Calculated properties

crystal, symmetry, case, functional, surface energy per unit area [J/m^2]
Ti4SbN2S(11-20) surface, "P-6m2, hexagonal", 7.9 Å thin film, PET-MAD-S 1.6 (machine-learned potential), 1.6